BN [F-43m], C on B's site next to O on N's site, charge +1, spin 1/2, about C3v symmetry
functional: r2SCAN on HSE06 geometries
net spin on all the B atoms: 0.15 electrons
net spin on all the C atoms: 0.69 electrons
net spin on all the N atoms: 0.07 electrons
net spin on all the O atoms: 0.08 electrons